DFT results

With TM, we obtain for Sb_Sn in Au4Sn3 (I-43d) (1/12 substitution) a density of states within about 0.4 eV of the Fermi level of 0.372 states/eV per atom.
With HSE06, we obtain for As_Sb (4-fold site) in GeNi4Sb3Y2 (P-4m2) (1/12 substitution) a density of states within about 0.4 eV of the Fermi level of 0.351 states/eV per atom.
With r²SCAN, we obtain for neutral V_Bi in BiSc4Se2 (P21/m) (28-atom supercell) a density of states within about 0.4 eV of the Fermi level of 0.714 states/eV per atom.
With r²SCAN, we obtain for BiIn3Te4 (Pmmn) a density of states within about 0.4 eV of the Fermi level of 0.449 states/eV per atom.